Simulation summary

P replacing O (site 3 of 4) in tetragonal Ba4Zr3O10 in I4/mmm (1 in every 20 substituted) was studied in HSE06 (remark: doubtful: the run may have ended in a false, metastable or unconverged electronic or spin state), where its calculated largest spacing between adjacent energy levels near the Fermi level equals 2.026 eV and its calculated gap between the highest occupied and lowest unoccupied levels equals 0.000 eV.
SrCaB4C4 in I422 was studied in r2SCAN, where its direction-averaged hole mass m_h (harmonic mean) equals 0.513 m_0, its polycrystalline shear modulus in the Voigt-Reuss-Hill approximation equals 98.87 GPa, its isotropic Young's modulus in the Voigt–Reuss–Hill (VRH) scheme equals 239.4 GPa, its SrB2C2–CaB2C2 mixing energy (I4/mcm endmembers as reference) equals 12.51 meV per atom, its Hill-averaged Poisson ratio equals 0.211 and its polycrystalline P-wave velocity equals 9.160 km s⁻¹.
hexagonal HfPdSb in P-62m was studied in HSE06 (remark: doubtful: it includes the strain energy of another functional's geometry), where its formation enthalpy equals -0.73 eV/atom.
tetragonal YSc4N5 in I4/m was studied in r2SCAN, where its atomic volume equals 12.1 Å^3/atom.
A neutral Tl monovacancy (site 2 of 2) in tetragonal Tl6SI4 in P4/mnc (44-atom simulation cell, with respect to the elemental phases) was studied in HSE06 (remark: doubtful: it includes the strain energy of another functional's geometry), where its E_form equals 2.02 eV.
Within r2SCAN+D3(BJ), orthorhombic InAlBSb3 in Imm2 is found to have a formation enthalpy of 0.16 eV/atom.
The (111) surface of Pt3O4 in Pm-3n (8.1 Å film) was studied in LDA (remark: doubtful: it includes the strain energy of another functional's geometry), where its E_surf equals 1.91 J/m^2.
Within mBEEF, Bi replacing Sn (site 1 of 2) in monoclinic ordered Sn0.2Ge0.8 in Cm (1 in every 6 substituted) (remark: doubtful: it includes the strain energy of another functional's geometry) is found to have a substitution energy of 0.96 eV.
Within HSE06, the (11-20) surface of Pt2Te in P63/mmc (7.8 Å film) is found to have a vacuum work function of 5.03 eV.
CaF2-type PtAl2 was studied in BEEF-vdW, where its electronic density of states near the Fermi level (within about 0.2 eV) equals 0.395 states/eV per atom and its mean Fermi velocity ⟨v_F⟩ equals 9.944 10⁵ m/s.
Within PBEsol, a (110)-oriented surface of tetragonal Ti3CuZn2 in P4/mmm (t_film = 5.9 Å) is found to have an electronic density of states near the Fermi level (within about 0.2 eV) of 1.304 states/eV per atom.
Within r2SCAN+rVV10, Ge substituting for O (next to 1 Zr) in Ruddlesden-Popper Ba2ZrO4 in I4/mmm (1 in 20) is found to have a total spin magnetic moment of the cell of 2 μB and a largest on-site spin moment of 0.881 μB.
Within r2SCAN, the (10-11) surface of Sn4Bi2P in R-3m (3.7 Å film) is found to have a calculated band-gap energy of 0.00 eV.
Ga substituting for Si in TiMnRuSi in F-43m (1 in 8) was studied in HSE06, where its electronic density of states near the Fermi level (within about 0.4 eV) equals 0.167 states/eV per atom, its spin polarization near the Fermi level equals -87.52 %, its total spin magnetic moment of the cell equals 8.914 μB and its largest on-site spin moment equals 1.580 μB.
Within HSE06, a neutral Ta monovacancy (next to 12 Pd) in tetragonal Ta3Pd7Au2 in I4/mmm (24-atom simulation cell, with respect to the elemental phases) (remark: doubtful: it includes the strain energy of another functional's geometry) is found to have an E_form of 3.55 eV.
monoclinic VMoO5 in Cm was studied in PBEsol+DMFT, where its maximum dynamically screened moment of a d shell in the paramagnetic state equals 0.323 μB, its largest equal-time local magnetic moment of any d shell equals 1.559 μB and its quasiparticle mass enhancement equals 1.604.
triclinic Au5BiS4 in P-1 was studied in SCAN+rVV10, where its calculated gap between the highest occupied and lowest unoccupied levels equals 0.000 eV.
Within r2SCAN, tetragonal Hf4Cu3AgGe8 in I-42m is found to have an electronic density of states near the Fermi level (within about 0.4 eV) of 0.349 states/eV per atom and a HfCuGe2–HfAgGe2 mixing energy (P4/nmm endmembers as reference) of 16.95 meV per atom.
orthorhombic NbW3C4 in Fmm2 was studied in PBEsol, where its K_0 equals 374 GPa.
A (11-20)-oriented surface of hexagonal TiNbAlN in P-6m2 (t_film = 4.5 Å) was studied in PBEsol, where its vacuum work function equals 3.67 eV.
Within r2SCAN, the neutral Ga self-interstitial in monoclinic La2ZnGa2 in C2/m (supercell size: 30 atoms) is found to have an electronic density of states near the Fermi level (within about 0.4 eV) of 0.569 states/eV per atom.
Within PET-OMat-S+D3(BJ) (machine-learned potential), As replacing Se (site 1 of 3) in triclinic ordered GaSe0.375S0.625 in P1 (1 in every 6 substituted) is found to have a substitution energy of 1.57 eV.
Within PBEsol, the (100) surface of Fe3Pt2Ni in C2/m (12.8 Å film) is found to have an E_surf of 1.77 J/m^2.
Ga replacing C in rhombohedral MgSnC2O6 in R-3 (1 in every 14 substituted) was studied in AM05, where its total spin magnetic moment of the cell equals 1 μB and its largest on-site spin moment equals 0.125 μB.
Within r2SCAN, Co substituting for Ru (site 4 of 9) in Ru9Ir5 in P3m1 (3.7% Co) is found to have a unit-cell parameter a of 2.711 Å, a c-axis length of 30.16 Å, an average nearest-neighbor distance at the 12-coordinate dopant site of 2.665 Å and a change in average atomic volume of -0.366 %.
A (10-10)-oriented surface of hexagonal TiPdGe in P6_3mc (t_film = 10.9 Å) was studied in PBEsol, where its E_surf equals 2.04 J/m^2.
Within HSE12, N replacing O in monoclinic Ba4In2O in P2_1/m (1 in every 4 substituted) is found to have an electronic density of states near the Fermi level (within about 0.4 eV) of 0.533 states/eV per atom.
Within rVV10, Lu substituting for Ta (site 1 of 2) in 6R-TaS2 in R3m (1 in 8) is found to have an electronic density of states near the Fermi level (within about 0.4 eV) of 0.474 states/eV per atom.
Within rev-vdW-DF2, Sn replacing Nb (site 2 of 4) in orthorhombic Nb6WIr in Amm2 (8.33% Sn doping) is found to have an electronic density of states near the Fermi level (within about 0.4 eV) of 0.767 states/eV per atom.
A neutral Ge-on-C antisite (next to 4 Ge) in SnGe5C2 in P1 (32-atom cell) was studied in optB88-vdW, where its electronic density of states near the Fermi level (within about 0.4 eV) equals 0.034 states/eV per atom.
tetragonal Ti2NbAl5 in I4/mmm was studied in r2SCAN, where its formation enthalpy equals -0.44 eV/atom.
Within HSE06, a (110)-oriented surface of tetragonal V5CoPt4 in P4/mmm (t_film = 7.5 Å) is found to have a vacuum work function of 4.72 eV.